amorphous 1:2:1 indium-gallium-zinc oxide, O atom (bonded to 3 Ga and 1 Zn; 3.76 Å from the defect) at interstitial H (charge -1; as a hydroxyl; nearest metals Zn at 2.2 Å, Ga at 2.2 Å, In at 2.7 Å, Zn at 2.8 Å and Ga at 3.1 Å) by LAK on r2SCAN geometries (remark: such values missed their lab check; a learned potential made the glass; metals trap two of the electrons, and in HSE06 such forms are almost never as stable as charge +1) → quadrupole coupling C_Q of ¹⁷O 3.38 MHz
amorphous form of In2O3, O atom (bonded to 4 In; 3.50 Å from the defect) at interstitial H (charge +1; as a hydroxyl; nearest metals In at 2.7 Å, In at 2.7 Å, In at 2.7 Å, In at 3.2 Å and In at 3.8 Å) by LAK on r2SCAN geometries (remark: such values missed their lab check; a learned potential made the glass; the structure isn't a minimum in HSE06) → quadrupole coupling C_Q of ¹⁷O 2.01 MHz
amorphous 2:1:2 indium-gallium-zinc oxide, O atom (bonded to 3 In and 1 Zn at 2.03 to 2.41 Å), defect-free, quenched sample 6 by HSE06 on r2SCAN geometries (remark: such values missed their lab check; a learned potential made the glass) → quadrupole coupling C_Q of ¹⁷O 2.25 MHz
amorphous In-Ga-O with In:Ga = 1:2, O atom (bonded to 1 In and 2 Ga; 3.94 Å from the defect) at interstitial H (charge -1; as H on metal; nearest metals In at 1.9 Å, In at 2.0 Å, Ga at 3.2 Å, Ga at 3.2 Å and In at 3.5 Å) by HSE06 on r2SCAN geometries (remark: such values missed their lab check; a learned potential made the glass; usually not the lowest form at this charge; includes a lasting rearrangement of the glass) → quadrupole coupling C_Q of ¹⁷O 5.28 MHz
amorphous In-Zn oxide (In:Zn = 5:1), O atom (bonded to 2 In and 1 Zn at 1.84 to 2.07 Å), defect-free, quenched sample 4 by HSE06 on r2SCAN geometries (remark: such values missed their lab check; a learned potential made the glass) → quadrupole coupling C_Q of ¹⁷O 4.32 MHz
amorphous Ga-Zn-O with Ga:Zn = 5:1, O atom (bonded to 2 Ga and 1 Zn; 3.04 Å from the defect) at interstitial H (charge -1; as a hydroxyl; nearest metals Ga at 2.4 Å, Zn at 2.5 Å, Zn at 2.5 Å, Ga at 2.6 Å and Ga at 2.7 Å) by HSE06 on r2SCAN geometries (remark: such values missed their lab check; a learned potential made the glass; metals trap two of the electrons; includes a lasting rearrangement of the glass) → quadrupole coupling C_Q of ¹⁷O 5.16 MHz
amorphous 3:1:1 indium-gallium-zinc oxide, O atom (bonded to 2 In and 1 Ga; 2.89 Å from the defect) at an O vacancy (charge +2; the missing O was bonded to 4 In; nearest metals In at 2.2 Å, In at 2.5 Å, In at 2.6 Å, In at 2.7 Å and In at 3.1 Å) by HSE06 on r2SCAN geometries (remark: such values missed their lab check; a learned potential made the glass) → quadrupole coupling C_Q of ¹⁷O 5.43 MHz
low-density a-InGaZnO4 model with ρ = 4.75 g·cm⁻³, O atom (bonded to 2 In and 1 Ga; 3.83 Å from the defect) at an O vacancy holding one H (charge -1; as H on metal; the missing O was bonded to 3 In; nearest metals In at 1.7 Å, In at 1.7 Å, In at 2.2 Å, Zn at 3.1 Å and Zn at 3.3 Å) by HSE06 on r2SCAN geometries (remark: such values missed their lab check; a learned potential made the glass; it may ionize in a larger cell; metals trap two of the electrons, and in HSE06 such forms are almost never as stable as charge +1) → quadrupole coupling C_Q of ¹⁷O -4.08 MHz
amorphous Ga-Zn-O with Ga:Zn = 1:5, O atom (of a hydroxyl; neighbours Zn at 2.03 Å (which has 4 O), Zn at 2.07 Å (5 O), Zn at 2.24 Å (4 O); H at 0.993 Å; 0.99 Å from the defect) at interstitial H (charge -1; as a hydroxyl; nearest metals Zn at 2.2 Å, Zn at 2.3 Å, Zn at 2.3 Å, Zn at 2.4 Å and Zn at 2.5 Å) by LAK on r2SCAN geometries (remark: such values missed their lab check; a learned potential made the glass; it may ionize in a larger cell; metals trap two of the electrons, and in HSE06 such forms are almost never as stable as charge +1) → quadrupole coupling C_Q of ¹⁷O -5.40 MHz, field-gradient asymmetry η 0.40
amorphous 3:2:1 indium-gallium-zinc oxide, O atom (bonded to 2 In, 1 Ga and 1 Zn at 1.90 to 2.21 Å), defect-free, quenched sample 3 by HSE06 on r2SCAN geometries (remark: such values missed their lab check; a learned potential made the glass) → quadrupole coupling C_Q of ¹⁷O 2.85 MHz
amorphous 1:3:6 indium-gallium-zinc oxide, O atom (bonded to 2 Ga and 1 Zn; 1.97 Å from the defect) at an O vacancy (charge +2; the missing O was bonded to 1 Ga and 2 Zn; nearest metals Zn at 2.3 Å, Zn at 2.4 Å, Zn at 2.9 Å, Ga at 3.0 Å and Ga at 3.1 Å) by LAK on r2SCAN geometries (remark: such values missed their lab check; a learned potential made the glass; includes a lasting rearrangement of the glass) → quadrupole coupling C_Q of ¹⁷O 3.65 MHz
amorphous In-Ga-O with In:Ga = 1:1, O atom (bonded to 1 In and 2 Ga; 3.07 Å from the defect) at an O vacancy (charge +2; the missing O was bonded to 3 In and 1 Ga; nearest metals In at 2.0 Å, In at 2.1 Å, Ga at 2.3 Å, In at 2.5 Å and Ga at 3.3 Å) by r2SCAN (remark: such values missed their lab check; a learned potential made the glass; the sign means little, as η is near 1) → quadrupole coupling C_Q of ¹⁷O 3.77 MHz, field-gradient asymmetry η 0.92
amorphous Ga-Zn-O with Ga:Zn = 2:1, O atom (bonded to 3 Ga and 1 Zn at 1.88 to 2.20 Å), defect-free, quenched sample 5 by HSE06 on r2SCAN geometries (remark: such values missed their lab check; a learned potential made the glass) → quadrupole coupling C_Q of ¹⁷O 3.55 MHz
amorphous In-Ga-O with In:Ga = 3:1, O atom (bonded to 3 In and 1 Ga; 3.09 Å from the defect) at interstitial H (charge +1; as a hydroxyl; nearest metals Ga at 2.4 Å, In at 2.6 Å, In at 2.7 Å, In at 2.9 Å and In at 3.1 Å) by HSE06 on r2SCAN geometries (remark: such values missed their lab check; a learned potential made the glass) → quadrupole coupling C_Q of ¹⁷O 1.40 MHz
amorphous 1:4:1 indium-gallium-zinc oxide, O atom (bonded to 3 Ga at 1.83 to 2.02 Å), defect-free, quenched sample 8 by r2SCAN (remark: such values missed their lab check; a learned potential made the glass) → quadrupole coupling C_Q of ¹⁷O 4.95 MHz, field-gradient asymmetry η 0.28
amorphous 5:1:3 indium-gallium-zinc oxide, O atom (bonded to 2 In and 1 Zn; 3.67 Å from the defect) at interstitial H (charge +1; as a hydroxyl; nearest metals Ga at 2.5 Å, In at 2.6 Å, In at 2.6 Å, In at 2.9 Å and In at 3.1 Å) by LAK on r2SCAN geometries (remark: such values missed their lab check; a learned potential made the glass) → quadrupole coupling C_Q of ¹⁷O 3.98 MHz
amorphous Ga-Zn-O with Ga:Zn = 1:2, O atom (bonded to 1 Ga and 3 Zn; 2.77 Å from the defect) at an O vacancy holding one H (charge -1; as H on metal; the missing O was bonded to 1 Ga and 2 Zn; nearest metals Zn at 1.5 Å, Ga at 1.6 Å, Zn at 1.9 Å, Ga at 3.2 Å and Zn at 3.2 Å) by LAK on r2SCAN geometries (remark: such values missed their lab check; a learned potential made the glass; metals trap two of the electrons, and in HSE06 such forms are almost never as stable as charge +1) → quadrupole coupling C_Q of ¹⁷O -3.53 MHz
amorphous 10:1:1 indium-gallium-zinc oxide, O atom (bonded to 2 In and 1 Ga at 1.84 to 2.24 Å), defect-free, quenched sample 7 by HSE06 on r2SCAN geometries (remark: such values missed their lab check; a learned potential made the glass) → quadrupole coupling C_Q of ¹⁷O 5.25 MHz
amorphous Ga-Zn oxide (Ga:Zn = 1:1), O atom (bonded to 2 Ga and 1 Zn; 3.72 Å from the defect) at interstitial H (charge +1; as a hydroxyl; nearest metals Ga at 2.4 Å, Zn at 2.6 Å, Ga at 2.7 Å, Zn at 2.9 Å and Ga at 3.1 Å) by LAK on r2SCAN geometries (remark: such values missed their lab check; a learned potential made the glass) → quadrupole coupling C_Q of ¹⁷O 4.59 MHz
amorphous 2:3:1 indium-gallium-zinc oxide, O atom (bonded to 1 In and 2 Ga; 3.48 Å from the defect) at an O vacancy (charge +2; the missing O was bonded to 2 Ga and 1 Zn; nearest metals Ga at 1.7 Å, Ga at 2.3 Å, Zn at 2.5 Å, Ga at 3.4 Å and Zn at 3.7 Å) by LAK on r2SCAN geometries (remark: such values missed their lab check; a learned potential made the glass; includes a lasting rearrangement of the glass) → quadrupole coupling C_Q of ¹⁷O -3.85 MHz
amorphous In-Zn-O with In:Zn = 2:1, O atom (bonded to 1 In and 3 Zn; to 2 In and 2 Zn without the defect; 2.82 Å from the defect) at an O vacancy (charge 0; the missing O was bonded to 1 In and 2 Zn; nearest metals Zn at 1.7 Å, In at 1.8 Å, Zn at 2.4 Å, In at 3.5 Å and In at 3.5 Å) by HSE06 on r2SCAN geometries (remark: such values missed their lab check; a learned potential made the glass; includes a lasting rearrangement of the glass) → quadrupole coupling C_Q of ¹⁷O 3.52 MHz
amorphous 2:1:3 indium-gallium-zinc oxide, O atom (bonded to 1 In and 3 Zn; 3.05 Å from the defect) at an O vacancy (charge +2; the missing O was bonded to 2 In and 2 Zn; nearest metals Zn at 2.1 Å, In at 2.3 Å, In at 2.3 Å, Zn at 2.4 Å and Zn at 3.5 Å) by r2SCAN (remark: such values missed their lab check; a learned potential made the glass) → quadrupole coupling C_Q of ¹⁷O -2.36 MHz, field-gradient asymmetry η 0.71
amorphous In-Zn-O with In:Zn = 1:5, O atom (bonded to 1 In and 3 Zn; 3.08 Å from the defect) at an O vacancy (charge +2; the missing O was bonded to 4 Zn; nearest metals Zn at 2.1 Å, Zn at 2.4 Å, Zn at 2.5 Å, Zn at 3.1 Å and Zn at 3.2 Å) by HSE06 on r2SCAN geometries (remark: such values missed their lab check; a learned potential made the glass; includes a lasting rearrangement of the glass) → quadrupole coupling C_Q of ¹⁷O 4.26 MHz
amorphous 3:1:2 indium-gallium-zinc oxide, O atom (neighbours Ga at 1.83 Å (which has 4 O), In at 2.11 Å (5 O), Zn at 2.18 Å (4 O), In at 2.33 Å (6 O); 1.65 Å from the defect) at an O vacancy (charge +2; the missing O was bonded to 1 In, 2 Ga and 1 Zn; nearest metals Zn at 2.2 Å, Ga at 2.3 Å, Ga at 2.4 Å, In at 2.5 Å and Zn at 3.4 Å) by LAK on r2SCAN geometries (remark: such values missed their lab check; a learned potential made the glass) → quadrupole coupling C_Q of ¹⁷O 3.24 MHz, field-gradient asymmetry η 0.55